First-principles data

| Formula | Symmetry | Method | Remark | Result |
|---|---|---|---|---|
| monoclinic Ga₂Ag₂Se₃S | C2, no. 5 | r2SCAN | - | reaction energy for release of solid selenium 0.77 eV per Se atom; first-stage gravimetric selenium release capacity 19.0 % |
| tetragonal Ga₃CuP₂Se₂ | P4̄m2, no. 115 | r2SCAN | the crystal is unstable | reaction energy for release of solid selenium 0.85 eV per Se atom |